Computed values

formula & space group & method & atomic volume [Å³ per atom] \\
\hline
PdGeAs & P2$_{1}$3, #198 & DFT (r2SCAN) & 18 \\
Mg$_{4}$CaSrN$_{4}$ & P$\bar{3}$m1, #164 & hybrid DFT (HSE06) & 14 \\
Al$_{5}$Zn$_{2}$Mo & P3, #143 & DFT (r2SCAN) & 15 \\
SnInTe$_{3}$ & R3m, #160 & DFT (r2SCAN) & 33 \\
Bi$_{12}$CaSr$_{3}$ & Im$\bar{3}$m, #229 & r²SCAN+rVV10 & 31 \\
Ti$_{4}$LaSrBaKO$_{12}$ & Pmm2, #25 & hybrid DFT (HSE06) & 12 \\
Ti$_{6}$KSb$_{8}$ & P6/mmm, #191 & DFT (r2SCAN) & 26 \\
Na2Ba7Si2S7 & P21/m & DFT (r2SCAN) & 32 \\
OsZr$_{5}$Te$_{3}$ & Pnma, #62 & DFT (r2SCAN) & 28 \\
TiV12N3 & P-1 & DFT (r2SCAN) & 12 \\
PaO(CO$_{3}$)(OH) & P2$_{1}$, #4 & r²SCAN+rVV10 & 10 \\
Pt$_{2}$CoMo$_{3}$ & Pmma, #51 & DFT-PBEsol & 14 \\